First-principles data

## Ca2O4Pt (space group Cmmm, No. 65)
r2SCAN shifted to the HSE06 gap results
E_onset (direct absorption, α = 1/μm): 4.10 eV
calculated optical absorption onset relative to Eg: 1.00 eV
E_onset (direct absorption, α = 10/μm): 5.15 eV
coefficient of direct absorption for 589 nm light: 0.00 per μm
ideal PCE at 0.5 μm absorber thickness (direct transitions only): 0.6 %

## orthorhombic lead chromate
r2SCAN shifted to the HSE06 gap results
E_onset (direct absorption, α = 1/μm): 3.09 eV
calculated optical absorption onset relative to Eg: 0.17 eV
E_onset (direct absorption, α = 10/μm): 3.37 eV
coefficient of direct absorption for 589 nm light: 0.00 per μm
ideal PCE at 0.5 μm absorber thickness (direct transitions only): 3.9 %

## Ba3O16P4Sc2 (space group P2_1/c, No. 14)
r2SCAN shifted to the HSE06 gap results
E_onset (direct absorption, α = 1/μm): 6.88 eV
calculated optical absorption onset relative to Eg: 0.07 eV
E_onset (direct absorption, α = 10/μm): 7.03 eV
coefficient of direct absorption for 589 nm light: 0.00 per μm
ideal PCE at 0.5 μm absorber thickness (direct transitions only): 0.0 %

## C10H9NO6 (space group P-1)
r2SCAN+rVV10 shifted to the HSE06 gap results
E_onset (direct absorption, α = 1/μm): 4.28 eV
calculated optical absorption onset relative to Eg: 0.07 eV
E_onset (direct absorption, α = 10/μm): 4.54 eV
coefficient of direct absorption for 589 nm light: 0.00 per μm
ideal PCE at 0.5 μm absorber thickness (direct transitions only): 0.0 %

## monoclinic gadolinium aluminum borate (space group C2, No. 5)
r2SCAN shifted to the HSE06 gap results
E_onset (direct absorption, α = 1/μm): 7.18 eV
calculated optical absorption onset relative to Eg: 0.12 eV
E_onset (direct absorption, α = 10/μm): 9.33 eV
coefficient of direct absorption for 589 nm light: 0.00 per μm
ideal PCE at 0.5 μm absorber thickness (direct transitions only): 0.0 %

## CaGeH2O4 (space group Cc, No. 9)
r2SCAN shifted to the HSE06 gap results
E_onset (direct absorption, α = 1/μm): 6.05 eV
calculated optical absorption onset relative to Eg: 0.23 eV
E_onset (direct absorption, α = 10/μm): 6.81 eV
coefficient of direct absorption for 589 nm light: 0.00 per μm
ideal PCE at 0.5 μm absorber thickness (direct transitions only): 0.0 %

## Rb2CeAc2O6 (space group C2/m)
r2SCAN shifted to the HSE06 gap results
E_onset (direct absorption, α = 1/μm): 4.46 eV
calculated optical absorption onset relative to Eg: 0.27 eV
E_onset (direct absorption, α = 10/μm): 4.76 eV
coefficient of direct absorption for 589 nm light: 0.00 per μm
ideal PCE at 0.5 μm absorber thickness (direct transitions only): 0.0 %

## Na8AmSi6O18 (space group R-3m)
r2SCAN shifted to the HSE06 gap results
E_onset (direct absorption, α = 1/μm): 3.81 eV
calculated optical absorption onset relative to Eg: 0.94 eV
E_onset (direct absorption, α = 10/μm): 5.99 eV
coefficient of direct absorption for 589 nm light: 0.00 per μm
ideal PCE at 0.5 μm absorber thickness (direct transitions only): 0.8 %

## Br4CdCsK (space group P2_1/m, No. 11)
r2SCAN+rVV10 shifted to the HSE06 gap results
E_onset (direct absorption, α = 1/μm): 4.51 eV
calculated optical absorption onset relative to Eg: 0.07 eV
E_onset (direct absorption, α = 10/μm): 5.19 eV
coefficient of direct absorption for 589 nm light: 0.00 per μm
ideal PCE at 0.5 μm absorber thickness (direct transitions only): 0.0 %

## Ca2CoO6W (space group R3, No. 146)
r2SCAN+U shifted to the HSE06 gap results
E_onset (direct absorption, α = 1/μm): 3.67 eV
calculated optical absorption onset relative to Eg: 0.33 eV
E_onset (direct absorption, α = 10/μm): 3.89 eV
coefficient of direct absorption for 589 nm light: 0.00 per μm
ideal PCE at 0.5 μm absorber thickness (direct transitions only): 0.6 %

## ClCrLi3O4 (space group P4/nmm, No. 129)
r2SCAN shifted to the HSE06 gap results
E_onset (direct absorption, α = 1/μm): 4.23 eV
calculated optical absorption onset relative to Eg: 0.25 eV
E_onset (direct absorption, α = 10/μm): 4.38 eV
coefficient of direct absorption for 589 nm light: 0.00 per μm
ideal PCE at 0.5 μm absorber thickness (direct transitions only): 0.0 %

## Rb2Fe2O(AsO4)2 (space group Pnma)
r2SCAN+U shifted to the HSE06 gap results
E_onset (direct absorption, α = 1/μm): 3.37 eV
calculated optical absorption onset relative to Eg: 0.40 eV
E_onset (direct absorption, α = 10/μm): 4.32 eV
coefficient of direct absorption for 589 nm light: 0.00 per μm
ideal PCE at 0.5 μm absorber thickness (direct transitions only): 1.7 %

## Br4CsMgTl (space group P2_1/m, No. 11)
r2SCAN shifted to the HSE06 gap with spin–orbit coupling results
E_onset (direct absorption, α = 1/μm): 4.22 eV
calculated optical absorption onset relative to Eg: 0.16 eV
E_onset (direct absorption, α = 10/μm): 4.54 eV
coefficient of direct absorption for 589 nm light: 0.00 per μm
ideal PCE at 0.5 μm absorber thickness (direct transitions only): 0.0 %

## F6In2Si (space group P6_3mc, No. 186)
r2SCAN shifted to the HSE06 gap results
E_onset (direct absorption, α = 1/μm): 4.66 eV
calculated optical absorption onset relative to Eg: 0.00 eV
E_onset (direct absorption, α = 10/μm): 4.73 eV
coefficient of direct absorption for 589 nm light: 0.00 per μm
ideal PCE at 0.5 μm absorber thickness (direct transitions only): 0.0 %

## CeCs2GdS4 (space group P-3m1, No. 164)
r2SCAN+rVV10 shifted to the HSE06 gap results
E_onset (direct absorption, α = 1/μm): 2.96 eV
calculated optical absorption onset relative to Eg: 0.19 eV
E_onset (direct absorption, α = 10/μm): 5.28 eV
coefficient of direct absorption for 589 nm light: 0.00 per μm
ideal PCE at 0.5 μm absorber thickness (direct transitions only): 4.6 %

## Br6CsPbY (space group P312, No. 149)
r2SCAN+rVV10 shifted to the HSE06 gap results
E_onset (direct absorption, α = 1/μm): 4.86 eV
calculated optical absorption onset relative to Eg: 0.01 eV
E_onset (direct absorption, α = 10/μm): 4.93 eV
coefficient of direct absorption for 589 nm light: 0.00 per μm
ideal PCE at 0.5 μm absorber thickness (direct transitions only): 0.0 %

## Li2PbHfF8 (space group I-4)
r2SCAN shifted to the HSE06 gap with spin–orbit coupling results
E_onset (direct absorption, α = 1/μm): 6.63 eV
calculated optical absorption onset relative to Eg: 0.05 eV
E_onset (direct absorption, α = 10/μm): 6.63 eV
coefficient of direct absorption for 589 nm light: 0.00 per μm
ideal PCE at 0.5 μm absorber thickness (direct transitions only): 0.0 %

## C16H12BrN (space group C2, No. 5)
r2SCAN+rVV10 shifted to the HSE06 gap results
E_onset (direct absorption, α = 1/μm): 4.78 eV
calculated optical absorption onset relative to Eg: 0.05 eV
E_onset (direct absorption, α = 10/μm): 4.86 eV
coefficient of direct absorption for 589 nm light: 0.00 per μm
ideal PCE at 0.5 μm absorber thickness (direct transitions only): 0.0 %

## C4H10N2O2 (space group Pnma, No. 62)
r2SCAN+rVV10 shifted to the HSE06 gap results
E_onset (direct absorption, α = 1/μm): 6.42 eV
calculated optical absorption onset relative to Eg: 0.30 eV
E_onset (direct absorption, α = 10/μm): 6.78 eV
coefficient of direct absorption for 589 nm light: 0.00 per μm
ideal PCE at 0.5 μm absorber thickness (direct transitions only): 0.0 %

## C12H14ClN5O4 (space group P-1, No. 2)
r2SCAN+rVV10 shifted to the HSE06 gap results
E_onset (direct absorption, α = 1/μm): 3.93 eV
calculated optical absorption onset relative to Eg: 0.11 eV
E_onset (direct absorption, α = 10/μm): 4.01 eV
coefficient of direct absorption for 589 nm light: 0.00 per μm
ideal PCE at 0.5 μm absorber thickness (direct transitions only): 0.1 %

## ClF6PSr (space group R3m, No. 160)
r2SCAN shifted to the HSE06 gap results
E_onset (direct absorption, α = 1/μm): 7.66 eV
calculated optical absorption onset relative to Eg: 0.67 eV
E_onset (direct absorption, α = 10/μm): 8.26 eV
coefficient of direct absorption for 589 nm light: 0.00 per μm
ideal PCE at 0.5 μm absorber thickness (direct transitions only): 0.0 %

## KO4RbU (space group I4mm, No. 107)
r2SCAN shifted to the HSE06 gap results
E_onset (direct absorption, α = 1/μm): 4.66 eV
calculated optical absorption onset relative to Eg: 0.80 eV
E_onset (direct absorption, α = 10/μm): 4.71 eV
coefficient of direct absorption for 589 nm light: 0.00 per μm
ideal PCE at 0.5 μm absorber thickness (direct transitions only): 0.0 %

## Ca2LaBiO6 (space group R-3)
r2SCAN shifted to the HSE06 gap results
E_onset (direct absorption, α = 1/μm): 4.16 eV
calculated optical absorption onset relative to Eg: 0.25 eV
E_onset (direct absorption, α = 10/μm): 4.22 eV
coefficient of direct absorption for 589 nm light: 0.00 per μm
ideal PCE at 0.5 μm absorber thickness (direct transitions only): 0.0 %

## MgCrO4·5H2O (space group P-1, No. 2)
r2SCAN+rVV10 shifted to the HSE06 gap results
E_onset (direct absorption, α = 1/μm): 4.61 eV
calculated optical absorption onset relative to Eg: 0.05 eV
E_onset (direct absorption, α = 10/μm): 4.66 eV
coefficient of direct absorption for 589 nm light: 0.00 per μm
ideal PCE at 0.5 μm absorber thickness (direct transitions only): 0.0 %